{"formula": "stannite Cu2ZnGeS4", "xc": "r2SCAN meta-GGA", "strongest IR peak position [cm⁻¹]": 356, "integrated intensity of the strongest infrared absorption band [km/mol]": 509, "total IR intensity [km/mol]": 1676, "ω_LO,max [cm⁻¹]": 386}